Task: estimate the r²SCAN+rVV10 result for Ge2AsTe4 [C2/m].
Answer: formation enthalpy 0.0 eV atom⁻¹

Q: What does r2SCAN give for CuZr2S4 [Fd-3m]?
A: The formation enthalpy is -1.5 eV atom⁻¹.

Task: estimate the r²SCAN+U result for Al6B2FeMgO18Si2 [Pmc21].
Answer: formation enthalpy -3.1 eV atom⁻¹

Q: What does r2SCAN give for Ca2InN [Cmcm]?
A: The formation enthalpy is -0.8 eV atom⁻¹.